PBEsol, of the electrons alone, at long wavelengths gives monoclinic Sr2ScTaO6 (P21/c) a refractive index of 2.173 and a birefringence of 0.009.
hybrid DFT (HSE06) gives orthorhombic Li2TiO3 (Imm2) a magnetic moment of 0.00 μB per atom.
DFT (PBEsol) gives monoclinic SbBO3 (P21/c) a computed band gap of 3.82 eV.
DFT (r2SCAN) predicts that KAlWO5 (Cc) has a computed band gap of 3.34 eV.
DFT (r2SCAN) gives orthorhombic Cs4K2(O2)3 (Amm2) a magnetic moment of 0.00 μB per atom.
DFT (r2SCAN) gives monoclinic Na3TaO4 (P2/c) (remark: without LO-TO splitting) a highest zone-center phonon of 750 cm⁻¹.
r2SCAN+rVV10 gives Ca3AsCl3 (Pm-3m) a magnetic moment of 0.00 μB per atom.
DFT (PBEsol) gives rhombohedral KNa2Nb2O4 (R-3m) a density of 4.70 g/cm³ and a states at Fermi level of 0.04 per eV per atom.